Calculated properties

According to r²SCAN+rVV10, a MAX-phase V2GaC(0001)/hexagonal Si3N4(0001) stack, coincidence cell 2 has a shortest film–substrate distance of 2.08 angstrom and a dipole potential step across the interface of 0.308 eV.
At the r²SCAN+rVV10 level, P21/c Pt5Se4(001) on Pnnm PtGe2(101) shows a shortest film–substrate distance of 2.49 angstrom.
At the r²SCAN+rVV10 level, Fm-3m Pt(100) on P4mm BaTiO3(100) shows a shortest film–substrate distance of 2.10 angstrom and a dipole potential step across the interface of 1.18 eV.
At the r²SCAN+rVV10 level, a face-centered cubic Al(111)/orthorhombic Mg2SiO4(010) stack shows a shortest film–substrate distance of 1.81 angstrom and a dipole potential step across the interface of 1.33 eV.
At the r²SCAN+rVV10 level, a hexagonal Hf2S(0001)/cubic CaS(100) stack shows a shortest film–substrate distance of 2.74 angstrom and a dipole potential step across the interface of 2.42 eV.
At the r²SCAN+rVV10 level, Fm-3m Au(111) on Ia-3 Y2O3(110) shows a shortest film–substrate distance of 2.27 angstrom and a dipole potential step across the interface of 1.57 eV.
At the r²SCAN+rVV10 level, Pnma NiSi(111) on R-3c InF3(10-14) shows a shortest film–substrate distance of 1.68 angstrom.
At the r²SCAN+rVV10 level, a rhombohedral NiS(02-21)/ReO3-type ScF3(110) stack shows a shortest film–substrate distance of 2.01 angstrom and a dipole potential step across the interface of -1.64 eV.
At the r²SCAN+rVV10 level, a face-centered cubic Pt(110)/cubic AlP(110) stack shows a shortest film–substrate distance of 2.20 angstrom and a dipole potential step across the interface of 0.628 eV.
At the r²SCAN+rVV10 level, I41/amd Sn(100) on F-43m ZnSe(110) shows a shortest film–substrate distance of 2.77 angstrom and a dipole potential step across the interface of -0.697 eV.
At the r²SCAN+rVV10 level, P4/mbm Mo3B2(201) on F-43m BeS(110) shows a shortest film–substrate distance of 2.03 angstrom and a dipole potential step across the interface of -0.0601 eV.
At the r²SCAN+rVV10 level, a face-centered cubic Au(100)/rock-salt NiO(100) stack shows a shortest film–substrate distance of 2.59 angstrom and a dipole potential step across the interface of 1.09 eV.